Simulation summary

Formula  Space group  Case  Theory  Remark  Result
Zn vacancy near the interface of amorphous HfO$_{2}$ on amorphous InGaZn$_{4}$O$_{7}$  -  depth in a-InGaZn$_{4}$O$_{7}$ = 2.2 Å, relative to interface 1  TASK  one site in one model; the glass itself may hold the carrier; the defect moves or rebonds away from this site; includes a wider rearrangement of the stack; a lower state of another sort isn't counted; the same calculation in HSE06 missed its lab check  +1/-2 CTL referenced to the VBM of amorphous InGaZn$_{4}$O$_{7}$ 0.42 eV
rutile GeO2  P42/mnm  Ga on Ge's site next to a vacancy of O, charge -1, atom: O with 2 Ge at 1.86 to 1.87 Å and 1 Ga at 1.91 Å, 1.9 Å from the defect  HSE06 ΔSCF on r2SCAN geometries  such values missed their lab check  O 1s core-level binding energy shift from the defect-free crystal -0.60 eV
amorphous mixed oxide of indium, gallium and zinc in the atomic proportions 1:3:6  -  O atom (bonded to 1 Ga and 2 Zn; 3.90 Å from the defect) at interstitial H (charge +1; as a hydroxyl; nearest metals Ga at 2.4 Å, Ga at 2.5 Å, Zn at 2.8 Å, In at 3.4 Å and Zn at 3.5 Å)  r²SCAN  not checked against measurements; a learned potential made the glass; without the cell's charged background, about 0.2 eV higher per unit of positive charge; with the core hole its sign may differ  initial-state O 1s core-level binding energy shift relative to the O average in the defect-free film 0.05 eV; initial-state oxygen 1s core-electron binding energy minus that of the same atom without the defect 0.19 eV
step Si$_{2}$H$_{6}$* + F* -> SiH$_{3}$SiH$_{2}$* + HF* on Si-terminated C54 TiSi$_{2}$(111) at 15.4 F per nm² precoverage  -  slab area 1.36 × 10⁻¹⁴ cm² per cell  harmonic transition-state theory on RPBE//rev-vdW-DF2  the surface itself rearranges; the layer rearranges into a lower form than its reference; it may split as it lands; an adsorbed state may be short-lived; the layer has a lower arrangement that the search missed; may include a further rebuilding of the surface  200 °C forward rate constant per site at unit coverages, log10(k/s⁻¹) -18.0; 300 °C forward rate constant per site at unit coverages, log10(k/s⁻¹) -12.9; 400 °C forward rate constant per site at unit coverages, log10(k/s⁻¹) -9.3
(101) surface of α-cristobalite SiO$_{2}$ with 4.9 Q³ silanols/nm²  -  gain peak (mostly the O-H stretch of weakly hydrogen-bonded OH bonded to Si) in the infrared difference spectrum (after less before, reacting groups only, field normal to the surface, 20 cm-1 line width) of the step O-SiMe3* + GaMe3 → O-GaMe2* + SiMe4 (earlier: SiMe3(NMe2) binds at O-H and loses NMe2 as HNMe2), computational cell 1.6 nm² in area  r2SCAN+rVV10  not checked against measurements; the product may have lower forms  gain in integrated IR intensity per cell, taken as that of one line of matching height 12 km/mol
SiO2 on Si0.5Ge0.5(001) strained to Si  -  Si dangling bond (backed by two Si and one Ge, a centre of the Pb family) near the interface, 0.9 Å into the Si0.5Ge0.5 from interface 1, total charge 0, reaction: Si-F + H2O → Si-OH + HF  RPBE + transition-state theory with a kT/h prefactor  one path at one site in one model; the reactants have a lower arrangement; not checked against measurements  log10(k$_{f}$/s⁻¹) with zero-point energy correction at 125 °C 4.5; log10(k$_{f}$/s⁻¹) with zero-point energy correction at 400 °C 8.2
h-BN-like bulk AlN (layers kept flat) with 25 cat.% Y filling consecutive basal planes one at a time  -  σ = 0, Al$_{36}$Y$_{12}$N$_{48}$ supercell  HSE06 on r2SCAN+rVV10 geometries  not checked against measurements  highest occupied level relative to that of the wurtzite phase, aligned at the anions 0.92 eV; ΔCBM vs. wurtzite, anion alignment 0.04 eV
a single Hf adatom on Mo(211)  -  -  r2SCAN+rVV10  this method missed its lab check on barriers; the program warned about an electronic state; the slab's magnetism may be an artefact  adatom–surface atom exchange barrier, E$_{ex}$ 1.568 eV
wurtzite aluminum nitride  -  Ti–O defect pair (Ti$_{Al}$–O$_{N}$), lowest-energy configuration for each charge state  r²SCAN  not checked against measurements  defect relaxation volume in charge state -1 at E$_{F}$ = E$_{VBM}$ 7.0 Å³; relaxation volume at charge -1, Fermi level at the bottom of the conduction band 0.3 Å³; biaxial strain coefficient of the formation energy ((001) plane, tensile strain positive) in charge state -1, Fermi energy at the valence-band maximum -305 meV/%; lowest slope of formation energy vs. tensile strain among defect orientations, uniaxial stress along [100], charge -1, Fermi level at the valence band maximum -113 meV/%; upper limit over orientations of the formation energy vs. tensile strain slope, uniaxial stress along [100], charge -1, Fermi energy at the valence band edge -104 meV/%
reaction AlH(CH$_{3}$)$_{2}$* → AlH(CH$_{3}$)* + CH$_{3}$* on the Al/Sc termination of Al$_{3}$Sc(111) precovered by CH$_{3}$ at 8.6 per nm²  -  slab area 1.16 × 10⁻¹⁴ cm² per cell  rev-vdW-DF2  -  length of the breaking Al-C bond in the transition state 2.80 Å; modulus of the imaginary harmonic frequency of the transition structure on a rigid slab 52 1/cm; E$_{ZPE}$(TS) − E$_{ZPE}$(IS) 0.07 eV
amorphous In2O3  -  O atom (bonded to 3 In; 2.27 Å from the defect) at interstitial H (charge -1; as a hydroxyl; nearest metals In at 2.5 Å, In at 2.7 Å, In at 2.9 Å, In at 2.9 Å and In at 3.1 Å)  HSE06 on r2SCAN geometries  such values missed their lab check; a learned potential made the glass; the structure isn't a minimum in HSE06; it may ionize in a larger cell; metals trap two of the electrons, and in HSE06 such forms are almost never as stable as charge +1  ¹⁷O C_Q 5.27 MHz
Cl-substituted 2H-WSe$_{2}$ (P63/mmc, 2.08% of Se replaced, N_Cl = 6.7×10²⁰ cm⁻³)  -  layered bulk, neutral dopants in a periodic supercell, undoped r2SCAN+rVV10 lattice parameters, without SOC  HSE06 on r2SCAN+rVV10 geometries  this method missed its lab check  calculated dopant-induced band-gap change ΔE$_{g}$ between host-derived band edges -0.035 eV
reaction Ru(cymene)(chd)* → Ru(cyclo[CH2CHCHCHCHCH])(cymene)* + H* on Ru(0001) precovered with 7.5 O per nm²  -  1.59 nm² cell, chd: 1,3-cyclohexadiene, cymene: p-cymene  r2SCAN+rVV10//rev-vdW-DF2  the same calculation in rev-vdW-DF2 missed its lab check on clean surfaces' barriers; any barrier to entering the layer is left out  apparent activation energy relative to the gas-phase reactant -1.00 eV
o-hafnia  Pca2$_{1}$  substitutional N on the O site, O site with 3 Hf ligands, mean bond length 2.10 Å, net spin moment 0 μB when the charge is +3 and 1 μB when it is +2  HISS  it has rearranged away from the named sites; a lower electronic state was found; such values missed their lab check  vertical emission energy for radiative capture of an electron by the defect in charge state +3 0.66 eV; vertical photoionization energy for hole emission from charge state +3 6.31 eV
the gas-phase ligand exchange AlH(C2H5)(CH3) + Zn(C2H5)2 → AlH(C2H5)2 + Zn(C2H5)(CH3)  -  -  collision-limit rate theory on PBE0-D3(BJ)//ωB97X-D3(BJ)  not checked against measurements; no saddle was found, and the real rate may be far lower  log10 of the upper-bound bimolecular rate constant in cm³/(molecule·s) at 100 °C (high-pressure limit) -9.8; log10 of the upper-bound bimolecular rate constant in cm³/(molecule·s) at 200 °C (high-pressure limit) -9.8; log10 of the upper-bound bimolecular rate constant in cm³/(molecule·s) at 300 °C (high-pressure limit) -9.8; log10 of the upper-bound bimolecular rate constant in cm³/(molecule·s) at 400 °C (high-pressure limit) -9.7
the reaction Ru(chd)(CO)3* → Ru(chd)(CO)2* + CO* on Al-terminated RuAl(100) precovered with 16.1 H per nm²  -  1.61 nm² cell, chd: 1,3-cyclohexadiene  harmonic transition-state theory on r2SCAN+rVV10//rev-vdW-DF2  the same calculation in rev-vdW-DF2 missed its lab check on clean surfaces' barriers; the saddle has no imaginary mode on a rigid slab; the saddle is mainly another motion than the bond's breaking; may be too fast, as any rise to the separated fragments isn't counted  log10(k$_{f}$/s⁻¹) at 200 °C 13.0; log10(k$_{f}$/s⁻¹) at 300 °C 13.1; log10(k$_{f}$/s⁻¹) at 400 °C 13.1; decadic logarithm of the reactive sticking coefficient at 300 °C in the absence of blocking by the layer 0.0
reaction N2H4* → 2 NH2* on Rh(211) precovered with 1.7 (MeCp) per nm²  -  slab area 1.78 × 10⁻¹⁴ cm² per cell  rev-vdW-DF2  not checked against measurements; the layer has a lower arrangement that the search missed  reaction energy with each species adsorbed separately -2.23 eV
ZrC  Fm-3m  in tension along [111], other stresses relaxed  r²SCAN  past the first instability in r2SCAN  energy relative to the unstrained structure at 32.5% tensile strain 1274.1 meV per atom; energy relative to the unstrained structure at 35% tensile strain 1423.9 meV per atom; energy relative to the unstrained structure at 37.5% tensile strain 1572.8 meV per atom; energy relative to the unstrained structure at 40% tensile strain 1718.1 meV per atom
interstitial B at the coincidence interface of tetragonal MoSi2(110) with bcc Ta(110)  -  one solute atom per 1.06 nm², matched at 3:7 surface cells, rotated by 24.7°, Ta strained by 1.4% and -3.1%  r²SCAN  not checked against measurements; an idealized interface, with no sites tried inside the Ta  ground-state-site segregation energy from an interstitial site in bulk MoSi$_{2}$ (negative if energetically favourable) -2.24 eV
SiH$_{3}$N(C(CH$_{3}$)(NCH(CH$_{3}$)$_{2}$))(CH(CH$_{3}$)$_{2}$)* → iPr-amd* + SiH$_{3}$* on the Ni/Si-terminated NiSi(111) surface  -  iPr-amd: N,N'-diisopropylacetamidinate  harmonic transition-state theory on rev-vdW-DF2  this method missed its lab check on barriers; a lower, chelated state may have been missed  log10(k$_{f}$/s⁻¹) at 200 °C 5.2; log10(k$_{f}$/s⁻¹) at 300 °C 6.5; log10(k$_{f}$/s⁻¹) at 400 °C 7.4
aqueous [MoO(C$_{6}$H$_{4}$O$_{2}$)(OH)(H$_{2}$O)] complex  -  distorted trigonal bipyramidal, doublet, ligand bound by 2 phenolic O; ligand, in any protonation state: catecholate  ωB97M-V/SMD//B3LYP-D4 with no outer waters  -  net atomic charge of molybdenum from intrinsic atomic orbitals 1.83 e; IAO-based charge of coordinated 1,2-benzenediolate -1.01 e; intrinsic atomic orbital (IAO) charge of the hydroxo ligand -0.45 e; IAO atomic charge of the oxido ligand -0.59 e; net charge of the inner-sphere water molecule in the intrinsic atomic orbital basis 0.23 e; highest IAO charge on any H atom 0.456 e
4H-silicon carbide  P6$_{3}$mc  F–vacancy defect pair (F$_{i}$–V$_{Si}$), Si(h) site, total magnetization 1 μ_B (q = 0) and 2 μ_B (q = -1)  HISS  the spin is unsure; may be a broken-symmetry spin state; such barriers missed their lab check, and real ones can be far lower  classical barrier for hole capture at charge state -1 (configuration-coordinate diagram) 1.84 eV; ΔE$_{b}$ for h⁺ capture (Marcus), initial charge state -1 1.91 eV
CdTe  F-43m  in compression along [110], other stresses relaxed  GGA-PBEsol  past the first instability in r2SCAN  σ$_{true}$ (compression positive) at compressive strain ε = 12% 5.70 GPa; σ$_{true}$ (compression positive) at compressive strain ε = 14% 7.02 GPa; σ$_{true}$ (compression positive) at compressive strain ε = 16% 8.31 GPa; σ$_{true}$ (compression positive) at compressive strain ε = 18% 9.83 GPa; σ$_{true}$ (compression positive) at compressive strain ε = 20% 11.0 GPa; σ$_{true}$ (compression positive) at compressive strain ε = 21% 11.3 GPa
wurtzite GaN co-doped with Li (8.33% of cation sites) and Ti (16.7% of cation sites)  -  fully relaxed, single Ga$_{36}$Ti$_{8}$Li$_{4}$N$_{48}$ SQS  r2SCAN+rVV10  -  mean Born effective charge of Ga, ⊥ c 2.73 e; mean c-axis Born effective charge of Ga 2.86 e; mean Born effective charge of Ti, ⊥ c 3.56 e; mean c-axis Born effective charge of Ti 3.83 e; mean Born effective charge of Li, ⊥ c 0.94 e; mean c-axis Born effective charge of Li 1.07 e